{"compound": "Ga4SnS7", "space_group": "#7", "method": "r2SCAN", "hole effective mass at 23 degrees from the crystallographic a direction [m₀]": 1.3, "effective mass of holes in the b direction [m₀]": 1.6, "m_h* at 6° from [101] [m₀]": 7.7}
{"compound": "K2PO4", "space_group": "#14", "method": "r2SCAN", "hole effective mass at 16 degrees from the crystallographic a direction [m₀]": 6.1, "effective mass of holes in the b direction [m₀]": 6.2, "m_h* (16° from c*) [m₀]": 32}